a 5-atom Bi nanocluster on the hydroxylated α-Al2O3(0001) surface carrying 15.3 bridging OH per nm² (most favorable lying-down configuration) was studied in r2SCAN+rVV10 (remark: the flat form isn't level), where its smallest Bi-Bi separation within the cluster equals 2.84 Å, its shortest adsorbate–H(surface) distance equals 2.72 Å, its Bader charge transfer from the cluster to the support (positive when the cluster loses electrons) equals 0.11 e, its net spin magnetisation of the cluster by Hirshfeld partitioning equals 0.9 μ_B and its cluster/support interaction energy with the isolated cluster kept at its adsorbed geometry (positive for attraction) equals 1.19 eV. Bi_4 on hydroxylated monoclinic HfO2(-111), terminal OH density 2.3 nm⁻², bridging OH density 2.3 nm⁻² (most stable structure that is 3D or stands on the surface) was studied in r2SCAN+rVV10, where its smallest Bi-Bi separation within the cluster equals 2.95 Å, its shortest adsorbate–O(surface) distance equals 2.98 Å, its Bader charge transfer from the cluster to the support (positive when the cluster loses electrons) equals 0.12 e, its net spin magnetisation of the cluster by Hirshfeld partitioning equals 0.0 μ_B and its cluster/support interaction energy with the isolated cluster kept at its adsorbed geometry (positive for attraction) equals 1.00 eV.